formula & symmetry & case & functional & remark & result \\
\hline
rearranged form of amorphous Si3N4 with NH2 and NH, after adsorbing 1.7 HCl per nm² & - & removal of one surface atom as NH3(g), 1.16 nm² cell & RPBE//r2SCAN+rVV10 & not checked against measurements; a rebuilt layer, which a real surface needn't reach; an upper bound; one patch of a glass that a learned potential made; the starting surface has a lower form & removal energy of the most easily removed site found, with surface species providing any ligands 1.05 eV \\
non-crystalline In–Ga–Zn oxide with [In]:[Ga]:[Zn] = 1:4:1 & - & O atom (bonded to 1 In and 2 Ga; 2.87 Å from the defect) at an O vacancy holding one H (charge -1; as H on metal; the missing O was bonded to 1 In, 2 Ga and 1 Zn; nearest metals Zn at 2.1 Å, In at 2.2 Å, Ga at 2.2 Å, Ga at 2.8 Å and Zn at 3.1 Å) & LAK on r2SCAN geometries & such values missed their lab check; a learned potential made the glass; it may ionize in a larger cell; metals trap two of the electrons, and in HSE06 such forms are almost never as stable as charge +1 & electric quadrupole coupling constant C_Q of the O-17 nucleus 3.45 MHz \\
a-GaZnO (Ga:Zn = 1:5) & - & O atom (bonded to 5 Zn; 2.91 Å from the defect) at interstitial H (charge +1; as a hydroxyl; nearest metals Zn at 2.4 Å, Zn at 2.5 Å, Zn at 2.5 Å, Zn at 2.6 Å and Zn at 2.8 Å) & r2SCAN & not checked against measurements; a learned potential made the glass; includes a lasting rearrangement of the glass; without the cell's charged background, about 0.2 eV higher per unit of positive charge; with the core hole its sign may differ & ΔE_B(O 1s, initial state) with respect to the pristine-film O average 0.12 eV; initial-state O 1s core-level binding energy shift relative to the same atom in the defect-free structure 0.40 eV \\
amorphous SiO2 with an OH coverage of 4.1 nm⁻² & - & etch step (*O)3Si(OH) + HF(g) → (*O)3SiF + H2O(g) (HF replacing OH), at a site where one Si atom starts bonded to O at 1.60, O at 1.63, O at 1.64, O at 1.64 Å, 1.45 nm² cell & transition-state theory on RPBE//r2SCAN+rVV10 & r2SCAN+rVV10 missed its lab check on barriers; one patch of a glass that a learned potential made; one site of one small amorphous model; the surface is metastable, as it has a lower form & log10(k/s⁻¹) from the adsorbed state at 25 °C -9.0; log10(k/s⁻¹) from the adsorbed state at 250 °C 0.1 \\
amorphous InGaZnO4 with 6.9 OH/nm² & - & band of the O-H stretch of hydrogen-bonded OH bonded to Ga and In (the higher in wavenumber of 2 such; one mode per cell) at the reacting site after the step O-H* + WF6 → O-WF5* + HF, 1.2 nm² cell & r2SCAN+rVV10 & such values missed their lab check in r2SCAN+rVV10; one small patch, and a learned potential made the glass; the product may have lower forms; rough for a hydrogen-bonded group & anharmonic wavenumber estimated from a Morse potential 3435 cm^-1 \\
Ta impurity in the Σ17 (410)/[001] symmetrical tilt grain boundary of fcc Cu & - & substituting for Cu 2.7 Å from the boundary plane, one solute atom per 0.79 nm² & r2SCAN & this method missed its lab check & E_seg relative to a substitutional site in bulk Cu (negative if bound) -0.28 eV \\
trimolybdenum silicide & Pm-3n & Nb_i center & PBEsol on r2SCAN geometries & not checked against measurements; it pushes an atom of Mo off its site & dissolution energy of Nb, referenced to bulk Nb 7.33 eV \\
initially clean rutile GeO2(110) with 1.9 O atoms per nm² each replaced by 2 F atoms & - & 1.07 nm² cell & r2SCAN+rVV10 & sensitive to the slab's thickness & broken back-bond count per simulation cell 0 \\
bare InAs(110) surface & - & C atom (in CH3; bonded to 3 H, and to In of the surface) of the adsorbed product of the step AlMe3 → AlMe2* + Me*, coverage 0.64 per nm² & PBEsol ΔSCF on r2SCAN+rVV10 geometries & its lab check passed, but had no case like this; the product may have lower forms & BE(C 1s) relative to E_vac of the surface prior to adsorption (single-line experimental calibration) 287.81 eV \\
a-InZnO (In:Zn = 1:3) & - & Zn atom (bonded to 4 O; to 5 O without the defect; 2.53 Å from the defect) at an O vacancy (charge 0; the missing O was bonded to 2 In and 2 Zn; nearest metals In at 1.5 Å, In at 2.0 Å, Zn at 2.5 Å, Zn at 2.9 Å and Zn at 3.0 Å) & HSE06 on r2SCAN geometries & such values missed their lab check; a learned potential made the glass; includes a lasting rearrangement of the glass & ⁶⁷Zn quadrupolar coupling constant C_Q -16.3 MHz \\
vapor-phase conversion of WBr5 and SiH2Cl2 into WBr4Cl and SiH2BrCl by exchange of ligands & - & - & PW6B95-D3(BJ)//ωB97X-D3(BJ) & not checked against measurements; strong spin-orbit coupling is left out & ΔH of reaction at 298 K 7.1 kJ/mol \\
diffusion of the interstitial Al along the Σ13 (510)[001] symmetric tilt grain boundary in rock-salt TiN & - & - & RPBE & not checked against measurements & migration energy barrier in the [001] direction 0.52 eV \\
hydroxylated β-Ga2O3(010), with 5.8 terminal OH and 5.8 bridging OH per nm² & - & reaction O-H* + Ta(NMe2)5 → O-Ta(NMe2)4* + HNMe2 (first ligand exchange), 1.37 nm² cell & RPBE//r2SCAN+rVV10 & r2SCAN+rVV10 missed its lab check on barriers; other bonds change too & reverse barrier from the adsorbed products 0.70 eV \\
Br-terminated Ge(100)-(2×1) (one Br per dimer atom) & - & etch step (*Ge)2(*GeBr)GeBr + HF(g) → (*Ge)2GeBrF + *GeHBr (HF breaking the Ge-Ge dimer bond), 1.28 nm² cell & r2SCAN+rVV10 & its k-points omit Γ, so the gap may be too wide & slab valence band maximum (VBM) including surface states, relative to vacuum, before reaction -6.04 eV; E_LUMO (slab, before reaction, vs. vacuum) -4.78 eV \\
formation of Al(CH3)2* and H* from AlH(CH3)2* on the Al/Rh-terminated RhAl(110) slab with Cl preadsorbed at an areal density of 5.9 nm⁻² & - & 1.01 nm² cell & rev-vdW-DF2 & the layer rearranges into a higher form than its reference, and a lower one may exist & Al-H bond length in the transition state (breaking bond) 2.79 angstrom; magnitude of the imaginary vibrational wavenumber at the saddle point, slab kept rigid 24 cm^-1; transition-state net Bader charge of the adsorbate 0.77 e; zero-point energy contribution to the forward activation barrier -0.05 eV \\
a shorted capacitor of polar (Pca21) Hf0.5Zr0.5O2 (111) between Ru(0001) electrodes & - & 6 cation planes thick, ordered alloy, hcp Ru strained to fit the film, abrupt single-domain model, polarization counted from cubic fluorite, with Al in place of the metal of the electrode's first plane at its top interface, polarized away from the top interface & r2SCAN+rVV10 & not checked against measurements & out-of-plane polarization at the film center normalized to the bulk value 130 % \\
Al(CH3)3* → Al(CH3)2* + CH3* on Mo(110) precovered with 8.0 Cl atoms/nm² & - & 1.12 nm² cell & rev-vdW-DF2 & this method missed its lab check on clean surfaces' barriers; the saddle has no imaginary mode on a rigid slab; the layer rearranges into a higher form than its reference, and a lower one may exist & activation energy (E_a) relative to the adsorbed reactant state 0.87 eV; transition-state energy referenced to the vapor-phase reactant 0.37 eV \\
non-crystalline In–Ga–Zn oxide with [In]:[Ga]:[Zn] = 5:1:6 & - & In atom (bonded to 6 O; 3.77 Å from the defect) at an O vacancy holding one H (charge -1; as H on metal; the missing O was bonded to 3 In and 1 Ga; nearest metals In at 2.2 Å, In at 2.6 Å, Ga at 2.7 Å, In at 2.8 Å and In at 3.3 Å) & LAK on r2SCAN geometries & such values missed their lab check, which had only other elements; a learned potential made the glass; it may ionize in a larger cell; metals trap two of the electrons, and in HSE06 such forms are almost never as stable as charge +1 & ¹¹⁵In NMR quadrupolar coupling parameter C_Q 204 MHz \\
(In, Ta) co-doped anatase TiO2 (1 In_Ti + 1 Ta_Ti in 16 f.u.) & - & lowest arrangement found, stress-free, space group Pm, the ideal anatase cell's axes a ≤ b & PBEsol on r2SCAN+rVV10 geometries & not checked against measurements & ⟨Z*_aa⟩ of Ta 7.16 e; average Z*_bb(Ta) 5.94 e; Born effective charge along c averaged over all Ta ions 6.75 e; ⟨Z*_aa⟩ of O -3.17 e; average Z*_bb(O) -3.14 e; Born effective charge along c averaged over all O ions -2.76 e \\
non-crystalline In–Ga–Zn oxide with [In]:[Ga]:[Zn] = 2:1:2 & - & O atom (neighbours Ga at 2.04 Å (which has 5 O), In at 2.21 Å (6 O), In at 2.27 Å (6 O), In at 2.29 Å (6 O)), defect-free, quenched sample 7 & LAK ΔSCF on r2SCAN geometries & not checked against measurements; a learned potential made the glass & O 1s chemical shift in binding energy, referenced to the average of all O sites in the defect-free film -0.56 eV \\
conversion of adsorbed CH3OH to adsorbed CH2OH plus adsorbed hydrogen on Ru(0001) covered beforehand by 1.3 COD per nm² & - & 1.59 nm² cell, cod: 1,5-cyclooctadiene & rev-vdW-DF2 & this method missed its lab check on clean surfaces' barriers & activation energy (E_a) relative to the adsorbed reactant state 0.75 eV; activation energy of the reverse reaction from the separately adsorbed products 1.04 eV \\
Si3N4 on the polar faces of GaN & - & N atom (bonded to 3 Ga at 1.84 to 1.86 Å; 0.0 Å from the defect's centre; 0.8 Å into the GaN from the interface at the N face (000-1) of GaN) at an N dangling bond (backed by three Ga) (charge -1; 0.8 Å into the GaN from the interface at the N face (000-1) of GaN) in a stack & r2SCAN ΔSCF on HSE06 geometries & atoms' shifts narrowly missed their lab check; one small model of the interface & ΔE_B(N 1s) with respect to the mean E_B inside the GaN without the defect -1.61 eV \\
HfZrO4 & Pc & Al on Zr's site next to Si on Hf's site, an ordered alloy, in its lowest form at each charge & r2SCAN & not checked against measurements & min eig(P_ij), elastic dipole tensor, q = -1, E_F − E_VBM = 0 (positive for expansion) -19.6 eV; median eigenvalue of P_ij for q = -1 and E_F = E_v (positive = lattice expansion) -6.5 eV; maximum eigenvalue of the elastic dipole tensor P_ij for q = -1 and E_F = E_VBM (positive = expansive) 0.9 eV \\
non-crystalline In–Ga–Zn oxide with [In]:[Ga]:[Zn] = 3:1:2 & - & In atom (neighbours O at 2.04, 2.15, 2.16 and 2.28 Å; H at 1.86 Å; nearest metal Ga at 3.23 Å; 1.86 Å from the defect) at an O vacancy holding two H (charge 0; as two H on metals; the missing O was bonded to 2 In, 1 Ga and 1 Zn; nearest metals In at 2.0 Å, In at 2.2 Å, Ga at 2.3 Å, Zn at 2.8 Å and Ga at 3.3 Å) & r2SCAN & not checked against measurements; a learned potential made the glass; includes a lasting rearrangement of the glass; with the core hole its sign may differ & ΔE_B(In 1s, initial state) with respect to the pristine-film In average 0.30 eV; initial-state In 1s core-level binding energy shift relative to the same atom in the defect-free structure 0.24 eV \\